When Al2ScYO6 (space group P-3m1) is calculated with GW (G₀W₀@PBE), the calculated band gap is 5.79 eV. We ran PW91 on Dion–Jacobson layered perovskite Nb2LaCsO7 and found that its calculated band gap is 1.63 eV.